Calculated properties

With GGA-PBEsol, we obtain for cobalt incorporated on the nickel sublattice in AgNi2Zr2 (space group #127) (substituted fraction x = 1/12) an energy of substitution of 0.27 eV.

With HSE06, we obtain for arsenic incorporated on the selenium sublattice in CdAg2SiS2Se2 (space group #5) (substituted fraction x = 1/8) (remark: doubtful: it includes the strain energy of another functional's geometry) an energy of substitution of 1.83 eV.

With WC, we obtain for germanium incorporated on the aluminum sublattice in BiAlSr2O6 (space group #14) (substituted fraction x = 1/4) (remark: doubtful: it includes the strain energy of another functional's geometry) an energy of substitution of 3.07 eV.

Calculations on tin incorporated on the aluminum sublattice in AlTa2TiC2 (space group #194) (substituted fraction x = 1/8) with BEEF-vdW (remark: doubtful: it includes the strain energy of another functional's geometry) yield an energy of substitution of 0.79 eV.

With r2SCAN+rVV10, we obtain for iron incorporated on the indium sublattice in ZB indium monophosphide (substituted fraction x = 1/16) an energy of substitution of 1.35 eV.

With r²SCAN, we obtain for tin incorporated on the germanium sublattice in Sr2GeO4 (strontium orthogermanate) (space group #14) (substituted fraction x = 1/4) an energy of substitution of 1.82 eV.

Calculations on cadmium incorporated on the aluminum sublattice in a sheet of Al2MgSe4 (substituted fraction x = 1/8) with SevenNet-0+D3(BJ) (machine-learned potential) yield an energy of substitution of 1.24 eV.

With r²SCAN, we obtain for chlorine incorporated on the selenium sublattice (next to 1 Cd, 2 Pb and 3 Sn) in Sn2CdPbSe4 (space group #10) (substituted fraction x = 1/16) (remark: doubtful: the cells may differ in a second way, such as a distortion that only some of them made, so their differences needn't come from the stated change) an energy of substitution of -0.28 eV.

Calculations on vanadium incorporated on the titanium sublattice in L12 titanium trialuminide (substituted fraction x = 1/8) with HSE06 yield an energy of substitution of 1.00 eV.

Calculations on lead incorporated on the germanium sublattice in GeSb4Se4 (space group #164) (substituted fraction x = 1/4) with r2SCAN+rVV10 yield an energy of substitution of -0.87 eV.

With r²SCAN, we obtain for sulfur incorporated on the nitrogen sublattice in Pd2Mo3N (space group #213) (substituted fraction x = 1/4) an energy of substitution of 1.07 eV.

Calculations on phosphorus incorporated on the sulfur sublattice in Li4SSe (space group #123) (substituted fraction x = 1/4) with MS-PBEl yield an energy of substitution of 3.17 eV.